Ti2SiGeO8 in I-4m2 | EV93 | electron effective mass 3.98 electron masses